Computed values

Pb$_2$SnSe$_3$ [P$\bar{3}$m1, trigonal] by LDA → volume 26.8 Å³/atom